| Compound | Space group | experimental value | Theory | Result |
|---|---|---|---|---|
| NpLi2KBr6 | R3 | - | r2SCAN+U | calculated bandgap 2.87 eV |
| CoPdGa2 | P4/mmm | - | r²SCAN | position of the reflectivity dip 570 nm; R_min at the reflectivity dip 39 % |
| FeIF3 | P21/c | - | r2SCAN+U | Néel temperature T_N 89 K; T_MFA 231 K; Weiss temperature -238 K; bandwidth of spin-wave excitations 24 meV; highest magnon speed 10 km/s; minimum spin-wave velocity 4.1 km/s |
| CuSeO3 | Pbca | formation enthalpy = -431.5 kJ/mol (orthorhombic, 298 K) | r²SCAN | E_form -0.79 eV per atom |